Simulation summary

compound, space group, case, theory, remark, result
orthorhombic Hg₂Cd₃S₄Te, "Imm2, #44", "(100) in-plane biaxial strain of +3%, no out-of-plane cell relaxation", r2SCAN meta-GGA, -, energy relative to the unstrained structure 17.46 meV/atom; mean in-plane stress σ_∥ (positive = tensile) 3.182 GPa
tetragonal Bi₂MgO₆, "P4₂/mnm, #136", uniaxial [001] strain of +3%, optB88-vdW, -, energy relative to the unstrained structure 6.758 meV/atom; stress along the uniaxial loading direction (positive for tension) 5.368 GPa
rhombohedral PbBrI, "R-3m, #166", "(0001) in-plane biaxial strain of +2%, no out-of-plane cell relaxation", PET-OMAD-S+D3(BJ) (machine-learned potential), -, energy relative to the unstrained structure 3.358 meV/atom; mean in-plane stress σ_∥ (positive = tensile) 0.730 GPa
tetragonal CuPN₂, "I-42d, #122", "(110) in-plane biaxial strain of -2.4%, no out-of-plane cell relaxation", r2SCAN meta-GGA, -, energy relative to the unstrained structure 19.66 meV/atom; mean in-plane stress σ_∥ (positive = tensile) -14.49 GPa
SnRhNb half-Heusler, -, uniaxial [111] strain of +1.5%, OFR2, -, energy relative to the unstrained structure 2.365 meV/atom; stress along the uniaxial loading direction (positive for tension) 2.747 GPa
K2Li2TiSe4, C222, +1.5% shear strain between [100] and [001], r2SCAN meta-GGA, -, energy relative to the unstrained structure 0.241 meV/atom; tangential stress 0.189 GPa
trigonal Ge₅Si₂C, "P3m1, #156", "uniaxial [11-20] strain of +1.5%, laterally clamped", SevenNet-0 (machine-learned potential), -, energy relative to the unstrained structure 1.191 meV/atom; stress along the uniaxial loading direction (positive for tension) 1.324 GPa
scheelite VLuO₄, -, "(110) in-plane biaxial strain of +2.4%, no out-of-plane cell relaxation", r2SCAN meta-GGA, -, energy relative to the unstrained structure 14.10 meV/atom; mean in-plane stress σ_∥ (positive = tensile) 7.838 GPa
double perovskite Sr2AlTaO6, Fm-3m, +1.2% uniaxial strain along [001], DFT-LDA, -, energy relative to the unstrained structure 1.414 meV/atom; stress along the uniaxial loading direction (positive for tension) 3.258 GPa
zinc-blende SiGe, -, "(110) in-plane biaxial strain of +2.4%, no out-of-plane cell relaxation", Tersoff (force field), -, energy relative to the unstrained structure 15.48 meV/atom; mean in-plane stress σ_∥ (positive = tensile) 4.607 GPa
HfTi5Mo2Ga4, C2/m, +0.8% biaxial strain in the (001) plane, PET-OMAD-S (machine-learned potential), -, energy relative to the unstrained structure 1.408 meV/atom; mean in-plane stress σ_∥ (positive = tensile) 1.756 GPa
orthorhombic SnGeO₄, "Pmmm, #47", uniaxial [100] strain of +4.5%, DFT-LDA, -, energy relative to the unstrained structure 20.83 meV/atom; stress along the uniaxial loading direction (positive for tension) 13.76 GPa
alpha-Ge₃N₄, -, "(11-20) in-plane biaxial strain of +3.6%, no out-of-plane cell relaxation", PET-OMat-S (machine-learned potential), -, energy relative to the unstrained structure 38.19 meV/atom; mean in-plane stress σ_∥ (positive = tensile) 12.37 GPa
cubic AlN, "F-43m, #216", uniaxial [110] strain of -3%, r2SCAN meta-GGA, -, energy relative to the unstrained structure 10.69 meV/atom; stress along the uniaxial loading direction (positive for tension) -11.18 GPa
trigonal Ti₂HfTe₆, "P-31m, #162", (0001) plane strained biaxially by -3%, r²SCAN+D3(BJ), doubtful, energy relative to the unstrained structure 15.51 meV/atom
2H-SiC, -, applied [11-20]–[1-100] shear of +1.2%, PET-OMAD-S (machine-learned potential), -, energy relative to the unstrained structure 0.856 meV/atom; tangential stress 2.234 GPa
w-InN, -, (10-10) plane strained biaxially by -1.5%, DFT (PBEsol), -, energy relative to the unstrained structure 4.808 meV/atom; mean in-plane stress σ_∥ (positive = tensile) -3.300 GPa
tungstenite (WS₂), "P6₃/mmc, #194", (0001) plane strained biaxially by -0.75%, DFT-LDA, -, energy relative to the unstrained structure 1.919 meV/atom; mean in-plane stress σ_∥ (positive = tensile) -2.420 GPa
monoclinic GaAlLi₂I₈, "C2, #5", uniaxial [001] strain of +0.75%, DFT (PBEsol), -, energy relative to the unstrained structure 0.034 meV/atom; stress along the uniaxial loading direction (positive for tension) 0.038 GPa
tetragonal GaAs, "P4₂/mnm, #136", (001) plane strained biaxially by +2.4%, GFN1-xTB (tight binding), -, energy relative to the unstrained structure 8.204 meV/atom; mean in-plane stress σ_∥ (positive = tensile) 2.153 GPa
ZnHgSeTe, P3m1, "+3% biaxial strain in the (001) plane, other dimensions held", PET-OMAD-S (machine-learned potential), -, energy relative to the unstrained structure 16.22 meV/atom; mean in-plane stress σ_∥ (positive = tensile) 2.843 GPa
Cd2Ge2AsP3, C2, "+2% uniaxial strain along [100], other dimensions held", SG4, -, energy relative to the unstrained structure 2.995 meV/atom; stress along the uniaxial loading direction (positive for tension) 2.179 GPa
rhombohedral BiNa₂KBr₆, "R3, #146", (0001) plane strained biaxially by -0.8%, r2SCAN meta-GGA, -, energy relative to the unstrained structure 0.333 meV/atom; mean in-plane stress σ_∥ (positive = tensile) -0.199 GPa
tetragonal Al₂Se₅, "I4/m, #87", uniaxial [100] strain of -2%, DFT (PBEsol), -, energy relative to the unstrained structure 1.750 meV/atom; stress along the uniaxial loading direction (positive for tension) -1.221 GPa
PbCd3Se3Te, Pmm2, "+3% biaxial strain in the (010) plane, other dimensions held", optPBE-vdW, -, energy relative to the unstrained structure 13.59 meV/atom; mean in-plane stress σ_∥ (positive = tensile) 2.132 GPa
4H-SnS₂, -, uniaxial [11-20] strain of -3.6%, r²SCAN+D3(BJ), -, energy relative to the unstrained structure 13.01 meV/atom; stress along the uniaxial loading direction (positive for tension) -5.154 GPa
trigonal GeSi₂, "P-3m1, #164", "(0001) in-plane biaxial strain of +3%, no out-of-plane cell relaxation", WC, -, energy relative to the unstrained structure 23.94 meV/atom; mean in-plane stress σ_∥ (positive = tensile) 5.725 GPa
tetragonal Zn₂AcPN₄, "I-42m, #121", (100) plane strained biaxially by +1.5%, r²SCAN+rVV10, -, energy relative to the unstrained structure 4.013 meV/atom; mean in-plane stress σ_∥ (positive = tensile) 3.366 GPa
orthorhombic Al₄CO₄, "Cmc2₁, #36", (001) plane strained biaxially by -0.5%, MS-PBEl, -, energy relative to the unstrained structure 0.551 meV/atom; mean in-plane stress σ_∥ (positive = tensile) -1.250 GPa
tetragonal Ga₂S₂Te, "I4₁md, #109", uniaxial [100] strain of +3%, r2SCAN meta-GGA, -, energy relative to the unstrained structure 4.346 meV/atom; stress along the uniaxial loading direction (positive for tension) 1.777 GPa
trigonal GeSi₃, "P3m1, #156", (0001) plane strained biaxially by -2.4%, Tersoff (force field), -, energy relative to the unstrained structure 15.94 meV/atom; mean in-plane stress σ_∥ (positive = tensile) -5.292 GPa
monoclinic BiLaNa₂TeS₃, "Pm, #6", uniaxial [001] strain of -0.5%, DFT-LDA, -, energy relative to the unstrained structure 0.127 meV/atom; stress along the uniaxial loading direction (positive for tension) -0.255 GPa